Formula	Space group	System	Functional	Remark	Result
manganese disulfide	Pm, no. 6	neutral vacant sulfur site (site 2 of 4), 24-atom simulation cell	DFT-LDA	-	mean density of states in a window of roughly ±0.4 eV centred on EF 0.404 states/eV per atom; spin polarization near EF -1.29 %
NbMoS2Se2	Pm	As substituting for Se (site 4 of 4), 1 in 8	r2SCAN+D3(BJ)	-	mean density of states in a window of roughly ±0.4 eV centred on EF 0.376 states/eV per atom
AgBiYb	P63mc, no. 186	indium at the bismuth position, on 1 of 12 sublattice sites	HSE12	-	mean density of states in a window of roughly ±0.4 eV centred on EF 0.156 states/eV per atom
Bi2Pd	Pa-3, no. 205	neutral palladium antisite on the bismuth site, 24-atom simulation cell	DFT (PBEsol)	-	mean density of states in a window of roughly ±0.4 eV centred on EF 0.506 states/eV per atom
Hf3ZrC2N2	R3m	-	HSE06 hybrid DFT	-	mean density of states in a window of roughly ±0.4 eV centred on EF 0.190 states/eV per atom
Hf5Te4	I4/m, no. 87	molybdenum at the hafnium position (12-fold site), doped with 20% molybdenum	DFT-LDA	-	mean density of states in a window of roughly ±0.4 eV centred on EF 0.529 states/eV per atom
LaY4	R-3m	neutral La vacancy, 35-atom cell	r2SCAN meta-GGA	-	mean density of states in a window of roughly ±0.4 eV centred on EF 1.574 states/eV per atom
GeMg2PtSr	I4mm, no. 107	silver at the magnesium position, on 1 of 10 sublattice sites	optPBE-vdW	-	mean density of states in a window of roughly ±0.4 eV centred on EF 0.470 states/eV per atom
AgGaSe3Zn	P1, no. 1	-	BEEF-vdW	-	mean density of states in a window of roughly ±0.4 eV centred on EF 0.073 states/eV per atom
Zr2Al2Si2C5	R-3m	neutral Si-on-Zr antisite, 33-atom cell	DFT (PBEsol)	-	mean density of states in a window of roughly ±0.4 eV centred on EF 0.152 states/eV per atom
CoNi2Sn4	R-3m, no. 166	iron at the nickel position, on 1 of 8 sublattice sites	HSE06 hybrid DFT	-	mean density of states in a window of roughly ±0.4 eV centred on EF 0.316 states/eV per atom; spin polarization near EF -7.28 %; largest single-site spin moment (m_max) 2.853 μB
C3N3Nb4Ta2	P-3m1, no. 164	neutral vacant niobium site (site 1 of 2), 48-atom simulation cell	r2SCAN+SOC	-	mean density of states in a window of roughly ±0.4 eV centred on EF 0.289 states/eV per atom
FeSb2Zr6	P-62m, no. 189	titanium at the zirconium position (13-fold site), doped with 8.33% titanium	HSE12s	doubtful: the cells may differ in a second way, such as a distortion that only some of them made, so their differences needn't come from the stated change	mean density of states in a window of roughly ±0.4 eV centred on EF 0.573 states/eV per atom
RuPtNi2Al4	P4mm	neutral Ru vacancy, 32-atom cell	MS0	-	mean density of states in a window of roughly ±0.4 eV centred on EF 0.389 states/eV per atom
PtSe8Sn2Ta	P3m1, no. 156	-	DFT-LDA	-	mean density of states in a window of roughly ±0.4 eV centred on EF 0.241 states/eV per atom
Ta5NbRu6	C2/m	neutral Ta vacancy (site 1 of 3), 24-atom cell	MS2	-	mean density of states in a window of roughly ±0.4 eV centred on EF 0.709 states/eV per atom
Ag2MgSn	P4/mmm, no. 123	-	TM	-	mean density of states in a window of roughly ±0.4 eV centred on EF 0.299 states/eV per atom
AsOSc2	R-3m, no. 166	-	r2SCAN meta-GGA	-	mean density of states in a window of roughly ±0.4 eV centred on EF 0.372 states/eV per atom
CuFeGa2Hf2Ir2	P-4m2, no. 115	neutral gallium antisite on the copper site, 32-atom simulation cell	r2SCAN+rVV10	-	mean density of states in a window of roughly ±0.4 eV centred on EF 0.505 states/eV per atom; spin polarization near EF 2.84 %; total magnetic moment per cell 4.989 μB; largest single-site spin moment (m_max) 1.734 μB
NTi2Zn MAX phase	-	molybdenum at the zinc position, on 1 of 8 sublattice sites	DFT (PBEsol)	-	mean density of states in a window of roughly ±0.4 eV centred on EF 0.628 states/eV per atom
In2N2ScY5	I4/mmm, no. 139	-	r2SCAN+rVV10	-	mean density of states in a window of roughly ±0.4 eV centred on EF 0.414 states/eV per atom
Sb2ZnZr6	P-62m, no. 189	-	r2SCAN meta-GGA	-	mean density of states in a window of roughly ±0.4 eV centred on EF 0.647 states/eV per atom
Mg3RhPt2	P-3m1	neutral Rh vacancy, 48-atom cell	r2SCAN meta-GGA	-	mean density of states in a window of roughly ±0.4 eV centred on EF 0.240 states/eV per atom
In2MnO6Sn	R3, no. 146	neutral hydrogen interstitial defect, 40-atom simulation cell	DFT (PBEsol)	-	mean density of states in a window of roughly ±0.4 eV centred on EF 0.044 states/eV per atom; spin polarization near EF -10.40 %; total magnetic moment per cell 19.92 μB; largest single-site spin moment (m_max) 4.179 μB
Te5Ti3	P-1, no. 2	-	DFT (PBEsol)	-	mean density of states in a window of roughly ±0.4 eV centred on EF 0.657 states/eV per atom
Se6TaTe2W3	P-6m2, no. 187	-	r2SCAN-L	-	mean density of states in a window of roughly ±0.4 eV centred on EF 0.225 states/eV per atom
AsHf2P	R3m, no. 160	scandium at the hafnium position (site 2 of 2), on 1 of 26 sublattice sites	BEEF-vdW	-	mean density of states in a window of roughly ±0.4 eV centred on EF 0.221 states/eV per atom
Al3Cu3Pt4	P1, no. 1	-	r2SCAN+SOC	-	mean density of states in a window of roughly ±0.4 eV centred on EF 0.389 states/eV per atom
germanium monosulfide	Amm2, no. 38	-	SCAN	-	mean density of states in a window of roughly ±0.4 eV centred on EF 0.070 states/eV per atom
Sb2SiY4	I-42d, no. 122	lead at the antimony position, on 1 of 8 sublattice sites	r2SCAN+rVV10	-	mean density of states in a window of roughly ±0.4 eV centred on EF 0.739 states/eV per atom
La2MgPt3Zn4	C222, no. 21	mercury at the zinc position (site 1 of 3), on 1 of 12 sublattice sites	r2SCAN meta-GGA	-	mean density of states in a window of roughly ±0.4 eV centred on EF 0.494 states/eV per atom
AgAu2Sr5	Fmmm, no. 69	-	r2SCAN meta-GGA	-	mean density of states in a window of roughly ±0.4 eV centred on EF 0.624 states/eV per atom